First-principles data

Crystal & Space group & Method & Result \\
\hline
BiIn7Sb2Te6 & P3m1 & HSE & total magnetic moment per atom 0.00 μB per atom \\
LaBe2B3O8 & P1 & r2SCAN+rVV10 & formation energy -2.99 eV/atom \\